Calculated properties

Fe-Pt-Ni compound Fe2PtNi3 (#123), (110) slab, thickness t = 7.3 Å
functional: WC
work function: 4.5 eV

orthorhombic PdSi, (100) slab, thickness t = 11.1 Å
functional: GGA-PBEsol
work function: 4.9 eV

FeSi-type RuGe, (001) slab, thickness t = 4.8 Å
functional: GGA-PBEsol
remark: doubtful: the cells may differ in a second way, such as a distortion that only some of them made, so their differences needn't come from the stated change
work function: 4.8 eV

Ni-Ga compound Ni3Ga4 (#12), (110) slab, thickness t = 10.9 Å
functional: WC
work function: 4.4 eV

niobium phosphide NbP (#109), (110) slab, thickness t = 7.0 Å
functional: GGA-PBEsol
work function: 4.0 eV

Zintl phase NaTl, (001) slab, thickness t = 11.2 Å
functional: GGA-PBE
work function: 2.5 eV

tantalum niobium carbide Ta2NbC3 (#164), (10-10) slab, thickness t = 5.5 Å
functional: optB88-vdW
work function: 4.2 eV

WC-type NbN (#187), (11-20) slab, thickness t = 7.4 Å
functional: GGA-PBE
work function: 4.1 eV
lab value: NbN (phase not stated): work function 3.92 eV

tetrataenite (FeNi), (110) slab, thickness t = 7.0 Å
functional: GGA-PBEsol
work function: 4.8 eV

ZrTiSi2 (Pmn21), (010) surface, 6.8 Å film
functional: r2SCAN meta-GGA
work function: 2.6 eV

hcp Ni, (0001) slab, thickness t = 6.0 Å
functional: GGA-PBEsol
work function: 5.2 eV
lab value: Ni (Fm-3m): work function 5.04 eV

HfSeTe (P2/m), sheet, 2 layers
functional: PBE+D3(BJ)
work function: 4.9 eV

nickel sulfide NiS (#131), (101) slab, thickness t = 11.4 Å
functional: DFT-LDA
work function: 5.3 eV

PTaC2, Mg substituting for P (4-fold site) in a sheet, 1 in 8
functional: GGA-PBE
remark: doubtful
work function: 5.6 eV

ordered NbAs0.5P0.5 (#44), (100) slab, thickness t = 8.4 Å
functional: GGA-PBEsol
work function: 4.7 eV

CrAs (Pnma), (010) surface, 7.2 Å film
functional: r2SCAN meta-GGA
work function: 5.0 eV